When a free-standing [111] nanowire (d = 1.18 nm) of molybdenum (Im-3m, No. 229) (longitudinal transport at 300 K, 19 atoms per period) is calculated with RPBE on rescaled r²SCAN geometries (remark: not checked against measurements), the ballistic conductance for a Fermi level shift of -0.2 eV is 16.4 G₀, the ballistic conductance for a Fermi level shift of -0.1 eV is 17.0 G₀, the ballistic conductance for a Fermi level shift of +0.1 eV is 20.1 G₀ and the ballistic conductance for a Fermi level shift of +0.2 eV is 24.0 G₀.

When a free-standing [100] nanowire (d = 1.21 nm) of nickel disilicide (Fm-3m, No. 225) (48 atoms/cell, cell formula Ni₁₆Si₃₂, 300 K, I ∥ wire axis) is calculated with RPBE on rescaled r²SCAN geometries (remark: not checked against measurements), the ballistic conductance for a Fermi level shift of -0.2 eV is 9.12 G₀, the ballistic conductance for a Fermi level shift of -0.1 eV is 11.4 G₀, the ballistic conductance for a Fermi level shift of +0.1 eV is 4.26 G₀ and the ballistic conductance for a Fermi level shift of +0.2 eV is 4.18 G₀.

When a free-standing [100] nanowire (d = 1.27 nm) of tungsten (Im-3m, No. 229) (longitudinal transport at 300 K, 25 atoms per period) is calculated with PBEsol + non-self-consistent spin-orbit coupling on rescaled r²SCAN geometries (remark: not checked against measurements), the ballistic conductance for a Fermi level shift of -0.2 eV is 14.1 G₀, the ballistic conductance for a Fermi level shift of -0.1 eV is 17.4 G₀, the ballistic conductance for a Fermi level shift of +0.1 eV is 14.7 G₀ and the ballistic conductance for a Fermi level shift of +0.2 eV is 13.1 G₀.

We ran r²SCAN on a free-standing [110] nanowire (d = 0.44 nm) of rhodium silicide (P2₁3, No. 198) (8 atoms/cell, cell formula Rh₄Si₄, 300 K, I ∥ wire axis) (remark: not checked against measurements; partly reconstructed from the ideal cut) and found that its ballistic conductance for a Fermi level shift of -0.2 eV is 1.10 G₀, its ballistic conductance for a Fermi level shift of -0.1 eV is 1.19 G₀, its ballistic conductance for a Fermi level shift of +0.1 eV is 1.01 G₀ and its ballistic conductance for a Fermi level shift of +0.2 eV is 0.975 G₀.

We ran GGA-PBEsol on a free-standing [110] nanowire (d = 0.74 nm) of platinum (Fm-3m, No. 225) (longitudinal transport at 300 K, 8 atoms per period) (remark: not checked against measurements; functionals differ widely on its moments; another spin state competes) and found that its G_ball is 7.51 G₀, its area-normalized ballistic conductance is 1.34 ×10¹⁵ S/m², its ratio of ballistic conductance per cross-sectional area to that of the bulk is 0.627, its conductivity normalised by its bulk value at the same constant τ is 0.424 and its percentage of ballistic conductance carried by majority-spin electrons is 46 %.

We ran RPBE on rescaled r²SCAN geometries on a free-standing [111] nanowire (d = 0.79 nm) of titanium nitride (Fm-3m, No. 225) (38 atoms/cell, cell formula Ti₁₉N₁₉, 300 K, I ∥ wire axis) (remark: not checked against measurements; very sensitive to the Fermi level; the k-mesh may miscount a channel) and found that its ballistic conductance for a Fermi level shift of -0.2 eV is 1.83 G₀, its ballistic conductance for a Fermi level shift of -0.1 eV is 1.36 G₀, its ballistic conductance for a Fermi level shift of +0.1 eV is 2.12 G₀ and its ballistic conductance for a Fermi level shift of +0.2 eV is 2.00 G₀.

When a free-standing [110] nanowire (d = 1.2 nm) of rhodium aluminide (Pm-3m, No. 221) (36 atoms/cell, cell formula Al₁₈Rh₁₈, 300 K, I ∥ wire axis) is calculated with r²SCAN (remark: not checked against measurements; a slightly lower magnetic state may exist), the G_ball is 9.86 G₀, the area-normalized ballistic conductance is 0.677 ×10¹⁵ S/m², the ratio of ballistic conductance per cross-sectional area to that of the bulk is 1.65 and the conductivity normalised by its bulk value at the same constant τ is 1.02.

When a free-standing [100] nanowire (d = 0.95 nm) of iridium monosilicide (Pnma, No. 62) (28 atoms/cell, cell formula Ir₁₄Si₁₄, 300 K, I ∥ wire axis) is calculated with PBEsol + non-self-consistent spin-orbit coupling on rescaled r²SCAN geometries (remark: not checked against measurements; very sensitive to the Fermi level), the G_ball is 1.43 G₀, the area-normalized ballistic conductance is 0.156 ×10¹⁵ S/m², the ratio of ballistic conductance per cross-sectional area to that of the bulk is 0.808 and the conductivity normalised by its bulk value at the same constant τ is 0.425.